First-principles data

r²SCAN+rVV10 run on β-Si3N4(0001) surface terminated with 6.0 NH2 and 6.0 NH per nm², band of the bend of NH bonded to Hf and Si (one mode per cell) at the reacting site after the step N-H* + HfCp(NMe2)3 → N-Hf(C5H5)(NMe2)2* + HNMe2, 1.5 nm² cell (remark: such values missed their lab check in r2SCAN+rVV10; the product may have lower forms) finished: harmonic wavenumber = 1121 cm-1
PBEsol at r²SCAN's lattice run on alpha-alumina, (C_Al–V_O) defect complex, charge +3, C1 symmetry, local vibrational mode: the 2nd highest of 3 (remark: its lab check passed, but had no case like this) finished: harmonic wavenumber = 1438 cm-1
rev-vdW-DF2 run on α-cristobalite SiO2(101) with a trimethylsiloxy grafting density of 2.4 nm⁻² and 2.4 OH groups per nm², band of the antisymmetric C-H stretch of CH3 bonded to Si (24 modes per cell), 1.6 nm² cell (remark: such values missed their lab check in r2SCAN+rVV10; one of several forms of this termination) finished: harmonic wavenumber (intensity-weighted mean) = 3019 cm-1
r2SCAN run on m-hafnium oxide, (Al_Hf–H_i) defect complex, charge 0, C1 symmetry, local vibrational mode: the 2nd highest of 2, a bend or wag of H across its bond to O finished: harmonic wavenumber = 978 cm-1
ωB97X-D3(BJ) run on gaseous VI2⁻, quintet, anion of: vanadium diiodide finished: harmonic wavenumber (mode 1 of 4 in ascending order) = 39 cm-1, harmonic wavenumber (mode 2 of 4 in ascending order) = 56 cm-1, harmonic wavenumber (mode 3 of 4 in ascending order) = 121 cm-1, harmonic wavenumber (mode 4 of 4 in ascending order) = 279 cm-1
HSE06 at r²SCAN's lattice run on Si (silicon), (V_Si–H_i) defect complex, charge 0, Cs symmetry, local vibrational mode: the highest of 3, mainly a stretch of Si-H finished: harmonic wavenumber (64-site cell, one k-point) = 2131 cm-1
PBEsol at r²SCAN's lattice run on monoclinic ZrO2 [P21/c], N on O's site, charge +4, at a 3-fold site of O, C1 symmetry, local vibrational mode: the highest of 2 (remark: its lab check passed, but had no case like this) finished: harmonic wavenumber = 1100 cm-1
r2SCAN run on 4H-SiC [P63mc], Cl on C's site next to Si on C's site, 4H polytype, charge +1, Cs symmetry, local vibrational mode: the 3rd highest of 3, mainly a stretch of Si-Si, in a phonon gap (remark: its lab check passed, but had no case like this; the structure may be metastable in r2SCAN) finished: harmonic wavenumber = 644 cm-1
ωB97X-D3(BJ) run on gaseous GeClBr2⁻, singlet, anion of: dibromochlorogermyl radical finished: harmonic wavenumber (mode 1 of 6 in ascending order) = 82 cm-1, harmonic wavenumber (mode 2 of 6 in ascending order) = 103 cm-1, harmonic wavenumber (mode 3 of 6 in ascending order) = 129 cm-1, harmonic wavenumber (mode 4 of 6 in ascending order) = 232 cm-1, harmonic wavenumber (mode 5 of 6 in ascending order) = 247 cm-1, harmonic wavenumber (mode 6 of 6 in ascending order) = 328 cm-1
r²SCAN+rVV10 run on zinc-blende ZnS(110), with one H2S for each top Zn, a third of them split into SH and H, band of the scissor of SH2 bonded to Zn (4 modes per cell), 1.2 nm² cell finished: harmonic wavenumber (intensity-weighted mean) = 1165 cm-1, harmonic wavenumber with D in place of H = 835 cm-1